PET-OMAD-S (machine-learned potential) gives TiZrSnC (P-6m2) a cell volume per atom of 16 Å^3/atom.
HSE06 predicts that Ba2LaNbO6 (C2/m) (+2% uniaxial strain along [100], other dimensions held) has a lowest optical-branch frequency at the BZ center (negative for an imaginary mode) of 12.52 1/cm.